DFT results

Si(100)(2×1)-Cl, one Cl per dimer atom, with F substituted for Cl at 3.4 nm⁻², one impact of a neutral 25 eV Ar atom, incident along the normal, on a line that passes 1.55 Å from F 1.5 Å above the top and 1.89 Å from Si at the top, slab at 0 K, depths below the host's highest atom, negative above it by r2SCAN molecular dynamics (remark: one trajectory, not a mean) -> gain in potential energy (at 38.6 fs) 3.24 eV, gain in potential energy (at 45.5 fs) 6.05 eV, gain in potential energy (at 65 fs) 13.01 eV, gain in potential energy (at 84.9 fs) 14.68 eV, gain in potential energy (at 251.6 fs) 15.07 eV, gain in potential energy (at 374.5 fs) 8.98 eV
hydroxylated m-HfO2 (-111) bearing 2.3 on-top OH/nm² and 2.3 bridge-bonded OH/nm², recoil ejection of OH from the surface, kick along the outward normal to the group OH as a whole, which has 2 O-Hf bonds to the surface and whose O lies 1.22 Å below the highest atom, 1.31 nm² cell at 0 K, one trajectory after a recoil of 8.009 eV by r2SCAN molecular dynamics -> gain in potential energy (at 64.92 fs) 6.32 eV